Computed values

1. spinel CdCr2Se4 (#227): PBE0 calculated electronic band gap 1.9 eV [observed: optical gap = 1.32 eV (spinel, 298 K, optical absorption edge)]
2. Ba2 Hg1 S5 (#62): vdW-DF3-opt2 calculated electronic band gap 1.6 eV